Calculated properties

r2SCAN+rVV10 predicts that AuCs₂Br₅ (P4/mmm) has a net magnetic moment μ of 0.0 μB/atom.
DFT-PBEsol predicts that Al₆TaHf (P4/mmm) has a net magnetic moment μ of 0.0 μB/atom.
DFT-HSE06 predicts that Al₇GaAg₁₆B₈O₃₂ (I4̄) has a net magnetic moment μ of 0.0 μB/atom.
DFT-r2SCAN predicts that Lu17Al6VO36 (P1) (remark: the magnetic order is undecided) has a net magnetic moment μ of 0.0 μB/atom.
r2SCAN+rVV10 predicts that skutterudite Ir₂Sn₃Se₃ (R3̄) has a net magnetic moment μ of 0.0 μB/atom.
r2SCAN+rVV10 gives SnZnBaS₄ (Fdd2) a net magnetic moment μ of 0.0 μB/atom.
r2SCAN0 predicts that Sr23Ca8YO32 (P4/mmm) has a net magnetic moment μ of 0.0 μB/atom.
DFT-r2SCAN predicts that two-layer pseudowollastonite (CaSiO3) (C2/c) has a net magnetic moment μ of 0.0 μB/atom.